Q: What does r²SCAN on PBEsol geometries give for randomly placed Al atoms on Cu sites in CuAl2 (I4/mcm) (11.9 per 100 lattice sites, or 36% of the Cu sites)?
A: The density of states at the Fermi level is 0.26 states/(eV atom).

Task: estimate the r2SCAN meta-GGA result for a free-standing (110) slab, 1.13 nm thick, of CoSi2 (Fm-3m) (6 atomic layers, with 5 O atoms/nm² adsorbed in an ordered layer on the top face).
Answer: density of states at the Fermi level (per atom of the conductor) 0.414 states/(eV atom)

Q: What does r2SCAN meta-GGA give for a free-standing 1 nm diameter [001] nanowire of TiSi2 (Fddd) (with a the shortest axis and c the longest, 48 atoms per repeat, as Ti16Si32) (remark: partly reconstructed from the ideal cut; magnetic here, unlike the bulk, perhaps spuriously; functionals differ widely on its moments)?
A: The density of states at the Fermi level is 0.393 states/(eV atom).

Q: What does r²SCAN on PBEsol geometries give for vacancies created by randomly removing N atoms in NTa (P-6m2) (11.8 per 100 lattice sites, or 24% of the N sites)?
A: The density of states at the Fermi level is 0.26 states/(eV atom).

Task: estimate the PBEsol + non-self-consistent spin-orbit coupling on rescaled r²SCAN geometries result for a free-standing (100) slab, 0.88 nm thick, of CoSi (P213) (16 atomic layers, both faces Co/Si-terminated and cut 0.87 Å above the next Co/Si layer) (remark: functionals differ widely on its moments).
Answer: density of states at the Fermi level 0.840 states/(eV atom)

Task: estimate the RPBE on rescaled r²SCAN geometries result for a free-standing (111) slab, 1.78 nm thick, of Ir (Fm-3m) (8 atomic layers, with 7.8 H atoms/nm² adsorbed in an ordered layer on the top face).
Answer: density of states at the Fermi level (per atom of the conductor) 0.926 states/(eV atom)

Task: estimate the r²SCAN on PBEsol geometries result for randomly distributed C interstitials in Mo (Im-3m) (3.0 per 100 lattice sites).
Answer: density of states at the Fermi level 0.58 states/(eV atom)

Q: What does PBEsol on rescaled r²SCAN geometries give for a free-standing (100) slab, 0.75 nm thick, of AlIr (Pm-3m) (5 atomic layers, both faces Al-terminated)?
A: The density of states at the Fermi level is 0.457 states/(eV atom).

Task: estimate the r2SCAN meta-GGA result for a free-standing (100) slab, 1.79 nm thick, of Al (Fm-3m) (9 atomic layers).
Answer: density of states at the Fermi level 0.390 states/(eV atom)

Task: estimate the RPBE on rescaled r²SCAN geometries result for a free-standing (11-20) slab, 1.17 nm thick, of CW (P-6m2) (8 atomic layers) (remark: functionals differ widely on its moments).
Answer: density of states at the Fermi level 0.276 states/(eV atom)

Task: estimate the DFT (PBEsol) result for randomly distributed H interstitials in Al3Sc (Pm-3m) (12.0 per 100 lattice sites, begun on the site that a learned potential chose) (remark: the interstitials may not be on their most stable site).
Answer: density of states at the Fermi level 0.34 states/(eV atom)

Task: estimate the LDA on PBEsol geometries result for random substitution of aluminum by titanium in AlTi (P4/mmm) (2.9 per 100 lattice sites, or 6% of the Al sites).
Answer: density of states at the Fermi level 0.95 states/(eV atom)